formula  system  method  remark  quadrupole coupling C_Q of ⁷¹Ga [MHz]
amorphous Ga-Zn oxide (Ga:Zn = 5:1)  Ga atom (bonded to 5 O at 1.88 to 1.95 Å), defect-free, quenched sample 2  r2SCAN with semicore states  such values missed their lab check; a learned potential made the glass  18.9
amorphous In-Ga-Zn oxide (In:Ga:Zn = 4:1:1)  Ga atom (bonded to 4 O; to 5 O without the defect; 3.01 Å from the defect) at interstitial H (charge -1; as H on metal; nearest metals In at 1.8 Å, In at 2.1 Å, Zn at 2.2 Å, Zn at 2.8 Å and Ga at 3.0 Å)  HSE06 on r2SCAN geometries  such values missed their lab check; a learned potential made the glass; the structure isn't a minimum in HSE06; usually not the lowest form at this charge  24.9